Simulation summary

A substitutional Ir impurity at the Ti site (Ir_Ti) in tetragonal SrTiO3 (I4/mcm) (charge +2, spin 3/2, about C1 symmetry, nucleus: Sr with 12 O at 2.66 to 2.83 Å, 3.37 Å from the atom with the most spin) was studied in HSE (remark: some of the distortion may be the host's own; the isotropic part lacks core polarization), where its principal ⁸⁷Sr hyperfine value (smallest in size) equals -0.73 MHz, its principal ⁸⁷Sr hyperfine value (middle in size) equals -0.73 MHz and its principal ⁸⁷Sr hyperfine value (largest in size) equals -1.24 MHz.